Simulation summary

- Al1 Ga1 Se2 Te2 Zn1 (space group P1): r2SCAN+SOC intrinsic thermopower at 900 K with a scattering rate proportional to the density of states -475 μV K⁻¹
- half-Heusler LuNiBi (space group F-43m): HSE06+SOC intrinsic thermopower at 300 K with a scattering rate proportional to the density of states 173 μV K⁻¹, intrinsic thermopower at 600 K with a scattering rate proportional to the density of states 118 μV K⁻¹, intrinsic thermopower at 900 K with a scattering rate proportional to the density of states 94 μV K⁻¹
- GaAlSb2 (space group R3m): r2SCAN+SOC (remark: The undoped crystal's own electrons and holes change the coefficient by 10 μV/K or more up to 10¹⁸ per cm³ at 600 K and up to 10¹⁹ at 900 K, and the second set's often at heavier doping and lower temperature too. Those values hang on the gap, and on giving electrons and holes the same relaxation time. r2SCAN usually makes a gap too narrow. HSE06 gives these bands a gap of 0.81 eV) intrinsic thermopower at 300 K with a scattering rate proportional to the density of states -848 μV K⁻¹, intrinsic thermopower at 600 K with a scattering rate proportional to the density of states -422 μV K⁻¹, intrinsic thermopower at 900 K with a scattering rate proportional to the density of states -282 μV K⁻¹
- ordered Ga0.75Al0.25P (space group P-43m): r2SCAN+SOC intrinsic thermopower at 900 K with a scattering rate proportional to the density of states -150 μV K⁻¹
- ordered Hg0.25Zn0.75Se (space group Pmn2_1): HSE06+SOC intrinsic thermopower at 900 K with a scattering rate proportional to the density of states -895 μV K⁻¹
- Sb3AsS6 (space group Pmc21): HSE06+SOC intrinsic thermopower at 900 K with a scattering rate proportional to the density of states -777 μV K⁻¹
- Ba2MgBiSb (space group Cmc21): r2SCAN+SOC (remark: The undoped crystal's own electrons and holes change the coefficient by 10 μV/K or more up to 10¹⁸ per cm³ at 900 K, and the second set's often at heavier doping and lower temperature too. Those values hang on the gap, and on giving electrons and holes the same relaxation time. r2SCAN usually makes a gap too narrow. HSE06 gives these bands a gap of 0.82 eV) intrinsic thermopower at 600 K with a scattering rate proportional to the density of states -236 μV K⁻¹, intrinsic thermopower at 900 K with a scattering rate proportional to the density of states -202 μV K⁻¹
- Hg2 Sn2 Sr1 (space group C2/m): r2SCAN+SOC (remark: The undoped crystal's own electrons and holes change the coefficient by 10 μV/K or more up to 10²¹ per cm³ at 300 K, up to 10²¹ at 600 K and up to 10²¹ at 900 K, and the second set's often at heavier doping and lower temperature too. Those values, of which some even have their sign reversed, hang on the overlap, and on giving electrons and holes the same relaxation time. r2SCAN can close a real gap) intrinsic thermopower at 300 K with a scattering rate proportional to the density of states -3 μV K⁻¹, intrinsic thermopower at 600 K with a scattering rate proportional to the density of states -1 μV K⁻¹, intrinsic thermopower at 900 K with a scattering rate proportional to the density of states 0 μV K⁻¹
- As1 Ca1 (space group P-62m): HSE06+SOC intrinsic thermopower at 300 K with a scattering rate proportional to the density of states -154 μV K⁻¹, intrinsic thermopower at 600 K with a scattering rate proportional to the density of states -88 μV K⁻¹, intrinsic thermopower at 900 K with a scattering rate proportional to the density of states -83 μV K⁻¹
- ordered Mg2.5Zn0.5N2 (space group Pmmn): r2SCAN+SOC intrinsic thermopower at 900 K with a scattering rate proportional to the density of states -754 μV K⁻¹
- Sb1 Sc1 Te3 (space group Pnma): r2SCAN+SOC (remark: The undoped crystal's own electrons and holes change the coefficient by 10 μV/K or more up to 10¹⁸ per cm³ at 600 K and up to 10¹⁹ at 900 K, and the second set's often at heavier doping and lower temperature too. Those values hang on the gap, and on giving electrons and holes the same relaxation time. r2SCAN usually makes a gap too narrow. HSE06 gives these bands a gap of 0.95 eV) intrinsic thermopower at 600 K with a scattering rate proportional to the density of states -101 μV K⁻¹, intrinsic thermopower at 900 K with a scattering rate proportional to the density of states -54 μV K⁻¹
- Cu1 Sc1 Te2 (space group R3m): HSE06+SOC intrinsic thermopower at 300 K with a scattering rate proportional to the density of states 632 μV K⁻¹, intrinsic thermopower at 600 K with a scattering rate proportional to the density of states 334 μV K⁻¹, intrinsic thermopower at 900 K with a scattering rate proportional to the density of states 238 μV K⁻¹
- In1 Sb1 Se1 (space group Cm): HSE06+SOC intrinsic thermopower at 900 K with a scattering rate proportional to the density of states -772 μV K⁻¹
- Cd1 In1 P1 Se1 (space group R3m): r2SCAN+SOC (remark: The undoped crystal's own electrons and holes change the coefficient by 10 μV/K or more up to 10¹⁸ per cm³ at 900 K, and the second set's often at heavier doping and lower temperature too. Those values hang on the gap, and on giving electrons and holes the same relaxation time. r2SCAN usually makes a gap too narrow. HSE06 gives these bands a gap of 1.29 eV) intrinsic thermopower at 600 K with a scattering rate proportional to the density of states -772 μV K⁻¹, intrinsic thermopower at 900 K with a scattering rate proportional to the density of states -504 μV K⁻¹
- SnSiSe4 (space group P-42c): HSE06+SOC intrinsic thermopower at 900 K with a scattering rate proportional to the density of states -631 μV K⁻¹
- In2Se5 (space group Cc): r2SCAN+SOC intrinsic thermopower at 900 K with a scattering rate proportional to the density of states -776 μV K⁻¹